Computed values

AsBa2GaTe5 (space group Pnma) by r²SCAN+rVV10 → electrons per atom (filled shells, Ba 5p) 6.0, band centre from the valence band top (filled shells, Ba 5p) -12.82 eV, electrons per atom (filled shells, Ga 4s) 1.1, band centre from the valence band top (filled shells, Ga 4s) -6.67 eV, electrons per atom (filled shells, Ga 4p) 2.0, band centre from the valence band top (filled shells, Ga 4p) -4.47 eV
AgLiNp2O2Te2 (space group P-4m2) by HSE06 → calculated least direct gap 2.45 eV